Calculated properties

aluminium antimonide [F-43m, cubic], in tension along [111], other stresses relaxed by r²SCAN -> frequency of the softest non-translational phonon mode in a small supercell under 15% tensile strain (negative values denote imaginary modes) 1.99 THz